First-principles data

wurtzite ZnO alloyed with Ca at 25% of the cation sites, (0001) film, equibiaxial strain -2%, one SQS realization (Zn36Ca12O48), single polarization domain by r²SCAN (remark: not checked against measurements) -> C11 170 GPa, C12 113 GPa, C13 104 GPa, C33 168 GPa, C44 27 GPa
polar orthorhombic (Pca21) Hf0.5Zr0.5O2 with Sr on 6.25% of the cation sites and Nb on 12.5% of the cation sites, stress-free, one quasi-random Hf13Zr13Nb4Sr2O64 cell, single domain, axis 1 the long one and 3 along the polarization as counted from fluorite by PBEsol (remark: not checked against measurements) -> C11 313 GPa, C22 352 GPa, C33 365 GPa, C23 126 GPa, C13 105 GPa, C12 125 GPa
wurtzite GaN alloyed with Fe at 16.7% of the cation sites, cell and ions relaxed to zero stress, one Ga40Fe8N48 SQS cell, single ferroelectric domain by r²SCAN+rVV10 (remark: not checked against measurements; an electronic state is unsure) -> C11 340 GPa, C12 140 GPa, C13 109 GPa, C33 372 GPa, C44 87 GPa
polar orthorhombic (Pca21) HfO2 with Y on 12.5% of the cation sites and W on 6.25% of the cation sites, stress-free, one quasi-random Hf26Y4W2O64 cell, single domain, axis 1 the long one and 3 along the polarization as counted from fluorite by r²SCAN (remark: not checked against measurements) -> C11 302 GPa, C22 368 GPa, C33 371 GPa, C23 120 GPa, C13 87 GPa, C12 114 GPa
wurtzite ZnS alloyed with Cd at 41.7% of the cation sites, cell and ions relaxed to zero stress, one Zn28Cd20S48 SQS cell, single ferroelectric domain by r²SCAN (remark: not checked against measurements) -> C11 104 GPa, C12 55 GPa, C13 46 GPa, C33 122 GPa, C44 22 GPa
w-ZnO with 12.5% Ga and 6.25% compensating vacancies on the cation sublattice, cell and ions relaxed to zero stress, one Zn39Ga6O48 SQS cell, single ferroelectric domain by HSE06 (remark: not checked against measurements) -> C11 186 GPa, C12 102 GPa, C13 85 GPa, C33 181 GPa, C44 42 GPa
polar Pca2₁ Hf0.75Zr0.25O2 containing Ba on 6.25% of cation sites together with compensating O-site vacancies on 3.12% of O sites, 0 GPa, Hf23Zr7Ba2O62 quasirandom supercell, single configuration, single domain, 1-axis on the long axis, 3-axis on the polarization vector as defined from cubic fluorite by r²SCAN+rVV10 (remark: not checked against measurements) -> C11 359 GPa, C22 333 GPa, C33 342 GPa, C23 109 GPa, C13 105 GPa, C12 131 GPa
Ca- and Ta-codoped o-Hf0.5Zr0.5O2 (Pca2₁), Ca at 3.12% and Ta at 6.25% of the cation sublattice, 0 GPa, Zr15Hf14Ta2CaO64 quasirandom supercell, single configuration, single domain, 1-axis on the long axis, 3-axis on the polarization vector as defined from cubic fluorite by LDA (remark: not checked against measurements) -> C11 408 GPa, C22 397 GPa, C33 379 GPa, C23 135 GPa, C13 130 GPa, C12 166 GPa